With transition-state theory on ωB97M-V//r²SCAN+rVV10, we obtain for the etch step (*Ge)2(*SiF)GeF + HF(g) → (*Ge)(*SiF)GeF2 + *GeH (HF breaking the Ge-Ge back bond) on Si0.5Ge0.5(100)-(2×1), with one F on each dimer atom (1.22 nm² supercell) (remark: r2SCAN+rVV10 missed its lab check on barriers; one random arrangement of the alloy) a base-10 logarithm of the forward rate per unoccupied site in s⁻¹, from the gas at 1 Torr, 25 °C of -18.6, a base-10 logarithm of the forward rate per unoccupied site in s⁻¹, from the gas at 1 Torr, 250 °C of -9.4, a base-10 logarithm of the forward rate per unoccupied site in s⁻¹, from the gas at 1 Torr, 600 °C of -4.4, a lg(k/s⁻¹) at 25 °C, reactant already adsorbed of -17.5, a lg(k/s⁻¹) at 250 °C, reactant already adsorbed of -4.6 and a lg(k/s⁻¹) at 600 °C, reactant already adsorbed of 2.3.
Calculations on the etch step (*Ge)2(*GeCl)GeCl + Br2(g) → (*Ge)2GeBrCl + *GeBrCl (Br2 breaking the Ge-Ge dimer bond) on Ge(100)-(2×1), with one Cl on each dimer atom (1.28 nm² cell) with transition-state theory on RPBE//r²SCAN+rVV10 (remark: r2SCAN+rVV10 missed its lab check on barriers; a lower path may exist) yield a log10 of the forward rate per vacant site (s⁻¹) from the gas at a reactant partial pressure of 1 Torr and 25 °C of -15.8, a log10 of the forward rate per vacant site (s⁻¹) from the gas at a reactant partial pressure of 1 Torr and 250 °C of -8.2 and a log10 of the forward rate per vacant site (s⁻¹) from the gas at a reactant partial pressure of 1 Torr and 600 °C of -4.0.
With transition-state theory on HSE06-D3(BJ)//r²SCAN+rVV10 with a ωB97M-V cluster correction, we obtain for the etch step (*O)SiF3 + CH3F(g) → *OCH3 + SiF4(g) (CH3F breaking the last Si-O back bond; once the site has reacted with 2 HF) on amorphous SiO2 with 4.1 OH per nm² (at the Si that starts bonded to F at 1.56, F at 1.57, F at 1.57 and O at 1.60 Å, whose 1.60 Å bond breaks, 1.45 nm² cell) (remark: r2SCAN+rVV10 missed its lab check on barriers; one patch of a glass that a learned potential made; one site of one small amorphous model; the surface is metastable, as it has a lower form) a log10 of the forward rate per vacant site (s⁻¹) from the gas at a reactant partial pressure of 1 Torr and 25 °C of -31.5, a log10 of the forward rate per vacant site (s⁻¹) from the gas at a reactant partial pressure of 1 Torr and 250 °C of -17.3, a log10 of the forward rate per vacant site (s⁻¹) from the gas at a reactant partial pressure of 1 Torr and 600 °C of -9.5, a log10 of the rate constant in s⁻¹ for passage from the adsorbed state through the TS at 25 °C of -26.8, a log10 of the rate constant in s⁻¹ for passage from the adsorbed state through the TS at 250 °C of -10.5 and a log10 of the rate constant in s⁻¹ for passage from the adsorbed state through the TS at 600 °C of -1.8.
Calculations on the etch step (*N)SiF3 + HCl(g) → *NH + SiClF3(g) (HCl breaking the last Si-N back bond; once the site has reacted with 2 HF) on a-Si3N4 surface at coverages of 4.3 nm⁻² for NH2 and 4.3 nm⁻² for NH (initial d(Si-F) = 1.58, 1.58, 1.58 Å and d(Si-N) = 1.67 Å at the reacting Si, 1.67 Å bond broken, cell area 1.16 nm²) with transition-state theory on rev-vdW-DF2//r²SCAN+rVV10 (remark: r2SCAN+rVV10 missed its lab check on barriers; its edge-sharing tetrahedra may be unusually reactive; one patch of a glass that a learned potential made; one site of one small amorphous model; the surface is metastable, as it has a lower form) yield a log10 of the forward rate per vacant site (s⁻¹) from the gas at a reactant partial pressure of 1 Torr and 25 °C of -6.4, a log10 of the forward rate per vacant site (s⁻¹) from the gas at a reactant partial pressure of 1 Torr and 250 °C of -2.9, a log10 of the forward rate per vacant site (s⁻¹) from the gas at a reactant partial pressure of 1 Torr and 600 °C of -0.9, a log10 of the rate constant in s⁻¹ for passage from the adsorbed state through the TS at 25 °C of -1.0, a log10 of the rate constant in s⁻¹ for passage from the adsorbed state through the TS at 250 °C of 4.1 and a log10 of the rate constant in s⁻¹ for passage from the adsorbed state through the TS at 600 °C of 6.8.
With transition-state theory on ωB97M-V//r²SCAN+rVV10, we obtain for the reaction SiCl2(g) + CH3* → CH2(SiHCl2)* (insertion in a surface bond) at a surface C atom at a step's edge on otherwise hydrogen-covered (0001) face of 4H-SiC with bilayer steps (neighbouring C atom carrying H, lateral cell area 2.62 nm²) (remark: not checked against measurements) a log10 of the rate in s⁻¹ per unoccupied site for gas-phase reactant at 1 Torr crossing the barrier at 1100 °C of -5.4, a log10 of the rate in s⁻¹ per unoccupied site for gas-phase reactant at 1 Torr crossing the barrier at 1350 °C of -4.2, a log10 of the rate in s⁻¹ per unoccupied site for gas-phase reactant at 1 Torr crossing the barrier at 1600 °C of -3.3 and a common logarithm of the rate constant in s⁻¹ for the adsorbed reactant to cross the barrier at 1100 °C of 4.1.
With transition-state theory on rev-vdW-DF2//r²SCAN+rVV10, we obtain for the etch step HF(g) → F (on 1 Ru) + H (on 1 O) (HF splitting its H-F bond, starting over Ru and O) on Ru(0001), with a quarter layer of O in hcp hollows (2×2) (1.01 nm² cell) (remark: not checked against measurements) a base-10 logarithm of the forward rate per unoccupied site in s⁻¹, from the gas at 1 Torr, 600 °C of 4.3, a lg(k/s⁻¹) at 25 °C, reactant already adsorbed of 10.5, a lg(k/s⁻¹) at 250 °C, reactant already adsorbed of 11.4 and a lg(k/s⁻¹) at 600 °C, reactant already adsorbed of 11.9.
With transition-state theory on HSE06-D3(BJ)//r²SCAN+rVV10, we obtain for the etch step (*Si)2(*SiF)SiF + HF(g) → (*Si)2SiF2 + *SiHF (HF breaking the Si-Si dimer bond; doped with As; As in place of a subsurface Si, two bonds from the site) on fluorine-passivated Si(100)-2×1 surface with one fluorine atom on each dimer atom (cell area 1.18 nm²) (remark: r2SCAN+rVV10 missed its lab check on barriers; a state is metallic, and so sensitive to the k-mesh; for very heavy doping, and the dopant's effect is uncertain by about 0.1 eV; its electronic state is in doubt) a log10 of the forward rate per vacant site (s⁻¹) from the gas at a reactant partial pressure of 1 Torr and 25 °C of -18.7, a log10 of the forward rate per vacant site (s⁻¹) from the gas at a reactant partial pressure of 1 Torr and 250 °C of -9.3, a log10 of the forward rate per vacant site (s⁻¹) from the gas at a reactant partial pressure of 1 Torr and 600 °C of -4.2, a log10 of the rate constant in s⁻¹ for passage from the adsorbed state through the TS at 25 °C of -14.0, a log10 of the rate constant in s⁻¹ for passage from the adsorbed state through the TS at 250 °C of -2.7 and a log10 of the rate constant in s⁻¹ for passage from the adsorbed state through the TS at 600 °C of 3.4.
Calculations on the reaction Mo(CO)6 → Mo(CO)5* + CO (neutral ligand's displacement) on monoclinic HfO2(-111) ALD starting surface with 2.3 terminal hydroxyls and 2.3 bridging hydroxyls (OH) per nm² (1.31 nm² supercell) with transition-state theory on HSE06-D3(BJ)//r²SCAN+rVV10 (remark: not checked against measurements; the barrier may be largely the molecule's release from another site) yield a log10 of the rate in s⁻¹ per unoccupied site for gas-phase reactant at 1 Torr crossing the barrier at 100 °C of -3.3, a log10 of the rate in s⁻¹ per unoccupied site for gas-phase reactant at 1 Torr crossing the barrier at 200 °C of -2.5, a log10 of the rate in s⁻¹ per unoccupied site for gas-phase reactant at 1 Torr crossing the barrier at 300 °C of -2.0 and a log10 of the rate in s⁻¹ per unoccupied site for gas-phase reactant at 1 Torr crossing the barrier at 400 °C of -1.6.